Calculated properties

When a sheet of BiSbS3 is calculated with GGA-PBE, the in-plane ⟨Y2D⟩ is 71.58 N/m.
When a 2D sheet of bismuth sulfide is calculated with PBEsol+D3, the in-plane ⟨Y2D⟩ is 68.81 N/m.